Simulation summary

When LaYBeSiO6 [P4/nmm] is calculated with r2SCAN with the gap of HSE06, with independent particles, the highest principal refractive index n_max (λ → ∞) is 2.04 and the Wemple–DiDomenico oscillator energy is 10.7 eV.
We ran r2SCAN with the gap of HSE06, with independent particles on AlSiS₃ [No. 148] and found that its highest principal refractive index n_max (λ → ∞) is 2.60 and its Wemple–DiDomenico oscillator energy is 6.5 eV.
We ran r2SCAN with the gap of G0W0@r2SCAN, with independent particles on B₂₂P₃S₄ [No. 166] (gap: G0W0) and found that its highest principal refractive index n_max (λ → ∞) is 2.52 and its Wemple–DiDomenico oscillator energy is 8.2 eV.
When RbBC4N4 [I41/a] is calculated with r2SCAN with the gap of HSE06, with independent particles, the highest principal refractive index n_max (λ → ∞) is 1.55 and the Wemple–DiDomenico oscillator energy is 11.3 eV.
We ran r2SCAN with the gap of HSE06, with independent particles on Sn₂Ga₄Be₂SiO₁₄ [No. 1] and found that its highest principal refractive index n_max (λ → ∞) is 1.87 and its Wemple–DiDomenico oscillator energy is 11.5 eV.
When Be₂CdTe₃ [No. 36] is calculated with r2SCAN+rVV10 with the gap of HSE06, with independent particles, the highest principal refractive index n_max (λ → ∞) is 2.67 and the Wemple–DiDomenico oscillator energy is 5.5 eV.
We ran r2SCAN with the gap of HSE06, with independent particles on Al₂ScLuO₆ [No. 31] and found that its highest principal refractive index n_max (λ → ∞) is 1.93 and its Wemple–DiDomenico oscillator energy is 11.6 eV.
When SnHf₂O₆ [No. 60] (gap: HSE06) is calculated with r2SCAN with the gap of HSE06, with independent particles, the highest principal refractive index n_max (λ → ∞) is 2.03 and the Wemple–DiDomenico oscillator energy is 10.3 eV.
We ran r2SCAN with the gap of HSE06, with independent particles on Sn₃TiHf₄O₁₆ [No. 3] and found that its highest principal refractive index n_max (λ → ∞) is 2.06 and its Wemple–DiDomenico oscillator energy is 9.7 eV.
When TaBeBO₅ [No. 14] is calculated with r2SCAN with the gap of HSE06, with independent particles, the highest principal refractive index n_max (λ → ∞) is 2.09 and the Wemple–DiDomenico oscillator energy is 9.0 eV.
We ran r2SCAN with the gap of HSE06, with independent particles on 1T-SnSe2 [P-3m1] and found that its highest principal refractive index n_max (λ → ∞) is 3.20 and its Wemple–DiDomenico oscillator energy is 3.7 eV.
When chalcopyrite CaGeN₂ is calculated with r2SCAN with the gap of HSE06, with independent particles, the highest principal refractive index n_max (λ → ∞) is 2.24 and the Wemple–DiDomenico oscillator energy is 8.2 eV.
When Be5Ge2N6 [C222] is calculated with r2SCAN with the gap of HSE06, with independent particles, the highest principal refractive index n_max (λ → ∞) is 2.13 and the Wemple–DiDomenico oscillator energy is 10.2 eV.
We ran r2SCAN with the gap of HSE06, with independent particles on calcite-type aluminum orthoborate and found that its highest principal refractive index n_max (λ → ∞) is 1.73 and its Wemple–DiDomenico oscillator energy is 14.8 eV.
We ran r2SCAN with the gap of HSE06, with independent particles on AlYTeO₆ [No. 163] and found that its highest principal refractive index n_max (λ → ∞) is 1.84 and its Wemple–DiDomenico oscillator energy is 11.5 eV.
When MgCdS2 [R3m] is calculated with r2SCAN with the gap of HSE06, with independent particles, the highest principal refractive index n_max (λ → ∞) is 2.41 and the Wemple–DiDomenico oscillator energy is 6.2 eV.